a-La2O3/a-SiO2 stack, O atom (bonded to 2 Si at 1.59 to 1.60 Å with an angle of 148°; 5.6 Å into the amorphous SiO2 from the interface) in a stack by PBEsol ΔSCF on HSE06 geometries (remark: atoms' shifts narrowly missed their lab check; one small model of the interface; includes this model's interface dipole) → ΔBE(O 1s) vs. the amorphous La2O3 interior mean 3.99 eV, O 1s binding energy shift without final-state screening, measured from the average line inside the amorphous La2O3 1.75 eV, final-state part of the O 1s CLS (vs. a-La2O3 interior mean) 2.24 eV
SiO2 film on a relaxed Si0.75Ge0.25(001) substrate, O atom (bonded to 2 Si at 1.61 to 1.62 Å with an angle of 158°; 0.2 Å into the Si0.75Ge0.25 from the interface) in a stack by HSE06 ΔSCF (remark: atoms' shifts narrowly missed their lab check; one small model of the interface; the alloy is an ordered stand-in; includes this model's interface dipole) → ΔBE(O 1s) vs. the amorphous SiO2 interior mean -1.38 eV
InGaZnO4 (amorphous, low density, 5.24 g/cm³), O atom (of a hydroxyl; neighbours Ga at 2.09 Å (which has 5 O), Ga at 2.10 Å (5 O), Zn at 2.15 Å (4 O); H at 0.968 Å; 0.97 Å from the defect) at interstitial H (charge +1; as a hydroxyl; nearest metals Ga at 2.4 Å, Ga at 2.5 Å, Ga at 2.5 Å, Ga at 2.6 Å and Zn at 2.8 Å) by r2SCAN ΔSCF (remark: a learned potential made the glass; without the cell's charged background, about 0.2 eV higher per unit of positive charge) → ΔBE(O 1s) relative to the O mean in the defect-free film 1.72 eV
a-In–Ga–Zn–O with cation ratio In:Ga:Zn = 1:1:2, O atom (neighbours Ga at 1.83 Å (which has 4 O), Zn at 1.87 Å (4 O), Zn at 1.93 Å (4 O)), pristine, quenched model 4 by r2SCAN ΔSCF (remark: not checked against measurements; a learned potential made the glass) → ΔBE(O 1s) relative to the O mean in the defect-free film 0.04 eV
HfZrO4 in Pc, Zn on Hf's site, polar orthorhombic phase, Hf and Zr in alternate (001) planes, charge -2, atom: O with 1 Zn at 2.10 Å, 2 Zr at 2.13 to 2.22 Å and 1 Hf at 2.21 Å, 2.1 Å from the defect by HSE06 ΔSCF on r2SCAN geometries (remark: such values missed their lab check) → O 1s core-level shift relative to the same site in the perfect crystal -0.72 eV, ΔE_B(O 1s) relative to the perfect-crystal O site average -0.49 eV
bare AlN(10-10), O atom (in C2H5O; bonded to C, and to Al of the surface) of reacted EtOH (split into C2H5O (on Al) and H (on N)), coverage 1.08 per nm² by r2SCAN ΔSCF on r2SCAN+rVV10 geometries (remark: not checked against measurements; other products may be lower) → core-level O 1s binding-energy shift (relative to O bonded to H and C in gaseous EtOH) -3.19 eV, initial-state part of the O 1s shift (relative to O bonded to H and C in gaseous EtOH) -1.07 eV, final-state (screening) part of the O 1s shift (relative to O bonded to H and C in gaseous EtOH) -2.12 eV
(0001) face of beta-Si3N4 bearing 6.0 NH2 and 6.0 NH species per square nanometre, O atom (in C5H13O2Si; bonded to C and Si; one of 2 alike) of the adsorbed product of the step N-H* + Si(nPr)(OMe)3 → N-Si(nPr)(OMe)2* + MeOH, coverage 0.67 × 10¹⁴ cm⁻² by PBEsol ΔSCF on r2SCAN+rVV10 geometries (remark: not checked against measurements; the product may have lower forms) → core-level O 1s binding-energy shift (relative to O bonded to C and Si in gaseous Si(nPr)(OMe)3) -1.52 eV
α-quartz SiO2 in P3221, C on Si's site next to Hf on Si's site, charge 0, atom: O with 1 C at 1.36 Å and 1 Hf at 1.96 Å, 1.4 Å from the defect by HSE06 ΔSCF on r2SCAN geometries (remark: such values missed their lab check) → O 1s core-electron binding energy shift (ΔCEBE) relative to the pristine lattice -0.40 eV
a-HfO2/a-InGa3Zn2O8 stack, O atom (bonded to 3 Ga at 1.89 to 2.21 Å and 1 In at 2.19 Å; 6.1 Å into the amorphous InGa3Zn2O8 from the interface) in a stack by HSE06 ΔSCF (remark: atoms' shifts narrowly missed their lab check; one small model of the interface) → ΔBE(O 1s) vs. the amorphous InGa3Zn2O8 interior mean 0.43 eV
W(001)/o-Hf0.5Zr0.5O2/W(001) heterostructure with excess O at an areal density of 6.0 nm⁻², O atom (bonded to 1 W at 1.85 Å and 1 Hf at 1.96 Å with an angle of 126°; 1.5 Å into the orthorhombic Hf0.5Zr0.5O2 from the electrode's outer plane that the polarization points away from) in a stack by r2SCAN ΔSCF (remark: atoms' shifts narrowly missed their lab check; one small model of the interface; the stack has a lower, rebuilt form; the shift's zero is unsure by a few tenths of an eV) → O 1s core-level shift (CLS) from the BE averaged over sites in orthorhombic Hf0.5Zr0.5O2 between 3 and 5.5 Å from the metal -0.60 eV
Si2N2O in Cmc21, vacancy of O next to a vacancy of O, charge -2, atom: O with 2 Si at 1.63 Å, 3.4 Å from the defect by PBEsol ΔSCF on r2SCAN geometries (remark: such values missed their lab check) → O 1s core-electron binding energy shift (ΔCEBE) relative to the pristine lattice -1.25 eV
a-Al2O3/a-InGaZn4O7 stack, O atom (bonded to 1 Al at 1.71 Å and 2 Zn at 1.90 to 1.93 Å; 4.3 Å from the defect's centre; 0.1 Å into the amorphous Al2O3 from the interface) at an O vacancy with 2 N in place of 2 O beside it (charge 0; 1.3 Å into the amorphous Al2O3 from the interface) in a stack by HSE06 ΔSCF (remark: atoms' shifts narrowly missed their lab check; one small model of the interface; includes a wider rearrangement of the stack; atoms move off their sites) → O 1s binding energy shift with respect to the same atom without the defect 0.03 eV
clean GaAs(110), O atom (bonded to H and C; donating an H bond to O) of intact adsorbed acetylacetone (enol), coverage 0.74 × 10¹⁴ cm⁻² by PBEsol ΔSCF on r2SCAN+rVV10 geometries (remark: not checked against measurements; less sure, as electrons probably drifted into a level that the hole pulls down) → core-level O 1s binding-energy shift (relative to O bonded to H and C in gaseous Hacac) -0.06 eV
Al-doped HfO2/SiO2/Si(001), O atom (bonded to 2 Si at 1.62 Å with an angle of 152°; 3.3 Å from the defect's centre; 1.0 Å into the amorphous SiO2 from the Si/SiO2 interface at the channel's upper face) at a Si dangling bond (backed by three Si) (charge +1; 1.0 Å into the Si from the Si/SiO2 interface at the channel's upper face) in a stack by HSE06 ΔSCF (remark: atoms' shifts narrowly missed their lab check; one small model of the interface) → O 1s CLS vs. the average BE in the interior of the defect-free a-SiO2 layer atop the channel -0.36 eV
a-In–Ga–Zn–O with cation ratio In:Ga:Zn = 3:1:2, O atom (neighbours Zn at 1.98 Å (which has 4 O), In at 2.14 Å (6 O), In at 2.23 Å (6 O), In at 2.24 Å (6 O)), pristine, quenched model 2 by LAK ΔSCF on r2SCAN geometries (remark: not checked against measurements; a learned potential made the glass) → ΔBE(O 1s) relative to the O mean in the defect-free film -0.07 eV
Ru(0001)-(2×2) with 0.25 ML of O in hcp sites, O atom (bonded to S) of intact adsorbed MeSO3H, coverage 0.99 × 10¹⁴ cm⁻² by RPBE ΔSCF on r2SCAN+rVV10 geometries (remark: not checked against measurements; at best metastable, as a reacted form is lower) → core-level O 1s binding-energy shift (relative to O bonded to S in gaseous MeSO3H, after adding the adsorbate-free surface's work function) -1.34 eV